First-principles data

With DFT (PBE), we obtain for a neutral selenium vacancy (V$_{Se}$) in zinc monoselenide (ZnSe) [I$\bar{4}$m2] (32-atom supercell at -1% (001) epitaxial strain) a mean outward relaxation of the nearest neighbours around the defect of -0.142 angstrom and a maximum host-atom displacement of 0.756 angstrom.